{"formula": "β-Si3N4(0001) with 6.0 Si-H and 6.0 NH per nm²", "case": "HfCl4 adsorbed, 1.50 nm² cell", "xc": "HSE06-D3(BJ)//r2SCAN+rVV10", "remark": "not checked against measurements", "molecular adsorption energy (negative if bound) [eV]": -0.89}
{"formula": "amorphous Al2O3 with 7.2 OH per nm²", "case": "SnCl4 adsorbed, 1.11 nm² cell", "xc": "HSE06-D3(BJ)//r2SCAN+rVV10", "remark": "not checked against measurements; one patch of a glass that a learned potential made; the slab has a lower form", "molecular adsorption energy (negative if bound) [eV]": -1.65}
{"formula": "amorphous SiO₂ with 4.1 OH/nm²", "case": "bis(acetylacetonato)dicarbonylruthenium adsorbed on a full inhibitor layer of acetic acid (bound by AcOH + OH* → C2H3O2* + H2O; 3.4 per nm²), 1.45 nm² supercell", "xc": "rev-vdW-DF2//r2SCAN+rVV10", "remark": "not checked against measurements; crowded by its periodic images; one patch of a glass that a learned potential made; the slab has a lower form", "molecular adsorption energy (negative if bound) [eV]": -0.90}
{"formula": "clean (100) surface of TiN", "case": "tricarbonyl(2,3-dimethylbutadiene)ruthenium adsorbed on a full inhibitor layer of butanal (bound by butanal → C4H7O* + ½ H2; 5.6 per nm²), less one molecule per cell,, 1.78 nm² supercell", "xc": "optB88-vdW//r2SCAN+rVV10", "remark": "not checked against measurements; its electronic state is in doubt", "molecular adsorption energy (negative if bound) [eV]": -0.80}
{"formula": "clean W(110)", "case": "MoCl5 adsorbed on a full inhibitor layer of butanoic acid (bound by nPrCOOH → C4H7O* + O* + ½ H2; 4.0 per nm²), 1.48 nm² supercell", "xc": "r2SCAN+rVV10", "remark": "not checked against measurements", "molecular adsorption energy (negative if bound) [eV]": -1.86}
{"formula": "clean Ru(0001)", "case": "iodoethane adsorbed, 1.01 nm² supercell", "xc": "rev-vdW-DF2//r2SCAN+rVV10", "remark": "this method missed its lab check on desorption", "molecular adsorption energy (negative if bound) [eV]": -1.41}
{"formula": "clean Mo(110)", "case": "hexanethiol adsorbed, 1.12 nm² supercell", "xc": "optB88-vdW//r2SCAN+rVV10", "remark": "not checked against measurements", "molecular adsorption energy (negative if bound) [eV]": -2.06}
{"formula": "amorphous HfO₂ with 6.7 OH/nm²", "case": "tricarbonyl(trimethylenemethane)ruthenium adsorbed on a full inhibitor layer of 3-hexyne (bound by hexyne + H* → C6H11*; 2.5 per nm²), less one molecule per cell,, 1.19 nm² supercell", "xc": "HSE06-D3(BJ)//r2SCAN+rVV10", "remark": "not checked against measurements; one patch of a glass that a learned potential made", "molecular adsorption energy (negative if bound) [eV]": -0.90}
{"formula": "amorphous Ta₂O₅ with 4.7 OH/nm²", "case": "HfCl4 adsorbed on a full inhibitor layer of acetylacetone (enol) (bound by Hacac + OH* → C5H7O2* + H2O; 3.1 per nm²), less one molecule per cell,, 1.27 nm² supercell", "xc": "optB88-vdW//r2SCAN+rVV10", "remark": "not checked against measurements; one patch of a glass that a learned potential made; the slab has a lower form", "molecular adsorption energy (negative if bound) [eV]": -2.51}